Simulation summary

Formula  Space group  Functional  Magnetic moment [μB per atom]
KSbCrO3  #44  DFT (r2SCAN)  0.56
LiFeNbO4  #95  PBE+U  0.00